1. B2 PdMn (Pm-3m): PBE (remark: not the ground state) calculated density 8.799 g/cm3, nearest-neighbor distance averaged over all atoms 2.704 Å, a-axis length 3.123 Å, ⟨dNN⟩ (Mn site, 8-fold coordination) 2.704 Å [observed: a = 3.16 Å (β, CsCl type, approximate)]
2. In2AlP2As (Imm2): LDA calculated density 4.552 g/cm3, nearest-neighbor distance averaged over all atoms 2.425 Å, a-axis length 4.086 Å, lattice parameter b 12.19 Å, length of lattice vector c 5.764 Å, ⟨dNN⟩ (Al site, 4-fold coordination) 2.402 Å
3. ScNb2AsS4 (P-3m1): PBE calculated density 4.556 g/cm3, nearest-neighbor distance averaged over all atoms 2.497 Å, a-axis length 3.326 Å, length of lattice vector c 16.50 Å, ⟨dNN⟩ (Sc site, 2-fold coordination) 2.543 Å
4. YAlS3 (P63/mmc), under 2.5 GPa pressure: r2SCAN calculated density 3.302 g/cm3, nearest-neighbor distance averaged over all atoms 2.429 Å, shortest Al–X distance (X any atom) 2.332 Å
5. NiCuAl (F-43m): PBE calculated density 5.708 g/cm3, nearest-neighbor distance averaged over all atoms 2.416 Å, a-axis length 5.579 Å, ⟨dNN⟩ (Ni site, 8-fold coordination) 2.416 Å
6. TiNbAl4 (Amm2): PBE calculated density 4.201 g/cm3, nearest-neighbor distance averaged over all atoms 2.730 Å, a-axis length 3.792 Å, lattice parameter b 3.924 Å, length of lattice vector c 13.21 Å, Al-site bond distance averaged over the first neighbor shell 2.795 Å
7. Sn3SiC4 (P-43m), under biaxial strain of -1.2% in the (001) plane: PBE calculated density 6.182 g/cm3, nearest-neighbor distance averaged over all atoms 2.025 Å, shortest bond length from Si to its first coordination sphere 1.932 Å, longest Si–neighbour distance in the first coordination sphere 1.932 Å, (001) out-of-plane strain 0.998 %
8. rhenium ditelluride (P-3m1): rev-vdW-DF2 calculated density 9.654 g/cm3, nearest-neighbor distance averaged over all atoms 2.712 Å, a-axis length 3.770 Å, length of lattice vector c 6.168 Å, shortest Re–X distance (X any atom) 2.712 Å [observed: ReTe2 (orthorhombic, Pbca): density = 9.712 g/cm³ (calculated from lattice constants)]
9. BaCaTi2O6 (Cm): r2SCAN calculated density 5.004 g/cm3, nearest-neighbor distance averaged over all atoms 2.038 Å, a-axis length 5.617 Å, lattice parameter b 5.578 Å, length of lattice vector c 7.819 Å, cell angle beta (conventional cell) 90.01 deg
10. Pb2SbI (P4/mmm): PBE calculated density 7.605 g/cm3, nearest-neighbor distance averaged over all atoms 3.262 Å, a-axis length 4.711 Å, length of lattice vector c 6.525 Å, ⟨dNN⟩ (I site, 6-fold coordination) 3.308 Å
11. PbSnAs2 (R3m): PBE+D3(BJ) calculated density 5.856 g/cm3, nearest-neighbor distance averaged over all atoms 2.668 Å, a-axis length 4.176 Å, length of lattice vector c 26.80 Å, ⟨dNN⟩ (Sn site, 4-fold coordination) 2.665 Å
12. TiAg (P-6m2): PBE calculated density 7.474 g/cm3, nearest-neighbor distance averaged over all atoms 2.856 Å, a-axis length 2.856 Å, length of lattice vector c 4.899 Å, ⟨dNN⟩ (Ag site, 12-fold coordination) 2.904 Å